{"compound": "Ba2ScO3Cl", "space_group": "P4/nmm", "method": "HSE06", "theoretical E_g^dir [eV]": 5.22, "theoretical E_g^SOC [eV]": 4.95}
{"compound": "AgV(SO4)2", "space_group": "R-3", "method": "r2SCAN+U", "O 2p electron count per atom (filled states)": 4.9, "band center ε_2p − E_VBM of occupied O states [eV]": -4.29}